amorphous InGaZnO4, Zn atom (bonded to 4 O; 2.44 Å from the defect) at interstitial H (charge -1; as a hydroxyl; nearest metals Zn at 2.4 Å, Ga at 2.5 Å, Ga at 2.7 Å, Zn at 2.9 Å and Zn at 2.9 Å) by r²SCAN (remark: not checked against measurements; a learned potential made the glass; it may ionize in a larger cell; metals trap two of the electrons, and in HSE06 such forms are almost never as stable as charge +1; without the cell's charged background, about 0.2 eV higher per unit of positive charge; with the core hole its sign may differ) => initial-state chemical shift of the Zn 1s binding energy from its mean in the defect-free film 0.31 eV, initial-state ΔBE(Zn 1s) vs. the same atom without the defect -0.13 eV
NH2⁻ formation from SbBr2(NH2) by gas-phase DEA with loss of neutral SbBr2 by CCSD(T)//ωB97X-D3(BJ) (remark: not checked against measurements) => thermodynamic threshold energy at 0 K 2.09 eV
gas-phase DEA reaction SiF2Cl2 + e⁻ → SiFCl2⁻ + F by r2SCAN-D4//ωB97X-D3(BJ) (remark: not checked against measurements) => thermodynamic threshold energy at 0 K 4.02 eV
tetragonal BaTiO3 with a 180° domain wall parallel to (110), -3% biaxial strain, ⊥ Ps by GGA-PBEsol (remark: not checked against measurements) => domain-wall energy 42.8 mJ/m², Peierls energy barrier for one-step translation of the whole domain wall 109.6 mJ/m², polarisation difference between the two domains separated by the wall 110.7 μC/cm²
amorphous SiO2 surface with an OH density of 4.1 nm⁻², H2O adsorbed on a full inhibitor layer of pivalic acid (bound by tBuCOOH + OH* → C5H9O2* + H2O; 2.8 per nm²), 1.45 nm² supercell by optB88-vdW//r2SCAN+rVV10 (remark: r2SCAN+rVV10 missed its lab check on layers' densities and losses; one patch of a glass that a learned potential made; the slab has a lower form) => adsorption energy for molecular (undissociated) adsorption, negative if favorable -0.56 eV
electron-impact ion-pair formation from gas-phase HfCl2(OH) giving HfCl(OH)⁺ and Cl⁻ by CCSD(T)//ωB97X-D3(BJ) (remark: not checked against measurements) => thermodynamic threshold energy at 0 K 8.70 eV
Zr4NiP [P4/mcc, No. 124], geometry optimized at the r²SCAN level by r²SCAN => areal ballistic conductance for transport normal to the (001) plane 0.441 ×10¹⁵ S/m², areal ballistic conductance for transport normal to the (100) plane 0.372 ×10¹⁵ S/m², areal ballistic conductance for transport normal to the (110) plane 0.377 ×10¹⁵ S/m², areal ballistic conductance for transport normal to the (101) plane 0.437 ×10¹⁵ S/m², areal ballistic conductance for transport normal to the (111) plane 0.427 ×10¹⁵ S/m²
β-trisilicon tetranitride, C on the Si site, charge -1, spin 1/2, about C1 symmetry, nucleus: C with 3 N at 1.44 to 1.46 Å, part of the defect and with the most spin by HSE (remark: this charge is never the stable one) => ¹³C hyperfine A-tensor eigenvalue closest to zero 109 MHz, ¹³C hyperfine tensor eigenvalue with the second-largest absolute value 109 MHz, largest-magnitude principal value of the ¹³C hyperfine tensor 342 MHz, part of the ¹³C hyperfine constant a_iso due to core-electron spin polarization -93.9 MHz
C dangling bond (backed by three Si, a C adatom over a second-layer C) with N in place of the C near the interface of SiO2 on the polar faces of 4H-SiC, 0.4 Å inside the amorphous SiO2 layer from interface 1, which it forms with the Si face ((0001)) of 4H-SiC by TASK (remark: one site in one model; includes a wider rearrangement of the stack; the same calculation in HSE06 missed its lab check) => Et − Ev (+1/0), 4H-SiC 0.99 eV, Et − Ev (0/-1), 4H-SiC 1.76 eV
the reactant complex of the gas-phase protolysis Zn(C2H5)2 + HN(CH3)2 → Zn(N(CH3)2)(C2H5) + C2H6, singlet by PW6B95-D3(BJ)//ωB97X-D3(BJ) (remark: not checked against measurements) => relative enthalpy at 298 K (vs. separated reactants) -41.7 kJ mol⁻¹
bare monoclinic HfO2(-111), Si atom (in F3Si; bonded to 3 F, and to O of the surface) of reacted SiF4 (split into F3Si (on Hf and O) and F (on Hf)), coverage 0.76 per nm² by PBEsol ΔSCF on r2SCAN+rVV10 geometries (remark: not checked against measurements; other products may be lower) => Si 2p3/2 binding energy shift relative to Si bonded to 4 F in gas-phase SiF4 -2.20 eV
[Au(C6H5N3)(OH)(H2O)2]²⁺ in aqueous solution, square planar, singlet, ligand bound by 1 ring N, protonated at ring N; ligand, in any protonation state: benzotriazole by B3LYP-D4/C-PCM with 12 explicit outer waters => ⟨r(Au–N_ring)⟩ 1.995 Å, mean bond length ⟨Au–OH⟩ 1.960 Å, average Au–OH₂ bond length 2.029 Å, number of hydrogen bonds donated to outer-sphere water molecules 6, total number of HBs accepted from the outer solvating waters 1
the aqueous cleavage of the Si-F bond of Si(OSiH3)3-F (a cluster model of fluorinated SiO2) by water, 3 further explicit waters, in pure water, associative path by ωB97M-V/SMD//B3LYP-D4 (remark: this method missed its lab check; the change with temperature is unreliable) => ΔG‡ at 80 °C (maximum rise in G from the reactants or any prior minimum) 77.4 kJ mol⁻¹, base-10 logarithm of the per-bond Eyring rate (s⁻¹) in neat water at 80 °C 1.4, ΔG‡ at 160 °C (maximum rise in G from the reactants or any prior minimum) 93.7 kJ mol⁻¹, base-10 logarithm of the per-bond Eyring rate (s⁻¹) in neat water at 160 °C 1.7
amorphous oxide with a metal composition of In:Ga:Zn = 1:3:6, O atom (bonded to 1 In, 1 Ga and 2 Zn at 1.90 to 2.47 Å), no defects, quench #4 by r2SCAN with semicore states (remark: such values missed their lab check; a learned potential made the glass) => NQCC C_Q for ¹⁷O 1.64 MHz
gas-phase dissociative ionization e⁻ + WCp → W⁺ + Cp + 2 e⁻ by B2GP-PLYP-D3(BJ)//ωB97X-D3(BJ) (remark: not checked against measurements; a ground state's spin is unsure; a structure keeps a stray imaginary mode) => thermodynamic threshold energy at 0 K 11.32 eV
pristine RuAl (110) facet, C atom (bonded to 3 H and N; one of 4 alike) of intact adsorbed SiH2(NMe2)2, surface coverage 1.00 nm⁻² by PBEsol ΔSCF on r2SCAN+rVV10 geometries (remark: not checked against measurements; at best metastable, as a reacted form is lower) => core-level C 1s binding-energy shift (relative to C bonded to 3 H and N in gaseous SiH2(NMe2)2, after adding the adsorbate-free surface's work function) -1.35 eV